Formula, Space group, Functional, Result
(0001)-oriented BaLaAu2Ge2 surface, No. 164, GGA-PBE, work function 1.59 eV
RbBF4, No. 137, r²SCAN, density 3.03 g/cm³; cohesive energy 4.99 eV/atom
tetragonal YOF, -, r²SCAN, net magnetic moment 0.00 μB/atom
Y2Ni2In, Cmmm, r²SCAN, net magnetic moment 0.00 μB/atom
ThGeS, No. 129, r²SCAN, formation energy -1.57 eV/atom
strained Ga2AsSb with ε = −2%, -, "golden rule on k·p from HSE with spin-orbit coupling, exact exchange interpolated by composition", radiative coefficient B 1.26 10⁻¹⁰ cm³/s
InSnF3, No. 147, optB86b-vdW, net magnetic moment 0.00 μB/atom
"SiMe3(NH2), 200 °C", -, B3LYP-D3(BJ), saddle energy on oxide 0.54 eV; reaction energy on oxide -0.88 eV
"Si: the Si(001) surface with 1 Ge and 3 H added, structure 0dba20", -, our DFT code (PBEsol), energy from the start -0.32 eV
(2 1 0)-oriented CsCl-type PdCu surface, -, r²SCAN, work function 4.82 eV
Y2Rh3Ge, No. 166, r2SCAN+rVV10, formation energy -0.93 eV/atom
UAu2Pb, No. 194, r²SCAN, volume 23.9 Å³/atom
PbPtS2, P4bm, GGA-PBEsol, net magnetic moment 0.00 μB/atom
BaAlO(BO3), No. 15, r²SCAN, net magnetic moment 0.00 μB/atom
(1 1 0)-oriented GaTi4VO12 surface, No. 35, "HSE06, with the vacuum from r2SCAN+rVV10", ionisation energy by HSE06 8.57 eV; electron affinity by HSE06 6.01 eV
"BP doped to 10^19 cm⁻³ with beryllium, grown at 1100 °C in 10^−1 bar of hydrogen with the anion chemical potential a fraction 0.6 of the way from the anion-poor to the anion-rich limit, and subsequently annealed at 600 °C", -, VASP (PBEsol), log10 of the holes per cm³ 18.87; log10 of the compensating charge per cm³ 13.54; log10 of the solubility per cm³ 19.40; supersaturation -0.168 eV